Within r²SCAN+U, rhombohedral Ni3PdO4 [R-3m] is found to have a largest atomic magnetic moment of 1.66 Bohr magnetons and a saturation magnetization of 0.00 T. orthorhombic KMnBr3 [Pnma] was studied in r²SCAN+rVV10, where its largest atomic magnetic moment equals 4.44 Bohr magnetons, its saturation magnetization equals 0.00 T and its energy change from FM to the most stable non-FM ordering equals -3 meV per magnetic atom. Within HSE06 hybrid DFT, Tl2CuMoF6 [Fm-3m] is found to have a largest atomic magnetic moment of 1.73 Bohr magnetons, a saturation magnetization of 0.00 T and an energy change from FM to the most stable non-FM ordering of 0.0 meV per magnetic atom. Within r2SCAN meta-GGA, Gd2AuScO6 [P-1] is found to have a largest atomic magnetic moment of 6.85 Bohr magnetons, a saturation magnetization of 0.00 T and an energy change from FM to the most stable non-FM ordering of -3 meV per magnetic atom. Within r²SCAN+U, LiCuFeF6 [P2] is found to have a largest atomic magnetic moment of 4.04 Bohr magnetons, a saturation magnetization of 0.49 T and an energy change from FM to the most stable non-FM ordering of -18 meV per magnetic atom. Within r2SCAN meta-GGA, tetragonal YbSb2O4Br [P4/mmm] (remark: the magnetic order is undecided) is found to have a largest atomic magnetic moment of 0.90 Bohr magnetons, a saturation magnetization of 0.00 T, an unsigned degree of spin polarisation at EF of 0.0 % and an energy change from FM to the most stable non-FM ordering of -2 meV per magnetic atom. Within r²SCAN+rVV10, LiNiSe2 [P-3m1] is found to have a largest atomic magnetic moment of 0.88 Bohr magnetons, a saturation magnetization of 0.17 T, an unsigned degree of spin polarisation at EF of 100 % and an energy change from FM to the most stable non-FM ordering of 17 meV per magnetic atom. Within r²SCAN+U, YMoF6 [Fm-3m] is found to have a largest atomic magnetic moment of 1.76 Bohr magnetons, a saturation magnetization of 0.00 T and an energy change from FM to the most stable non-FM ordering of -1 meV per magnetic atom.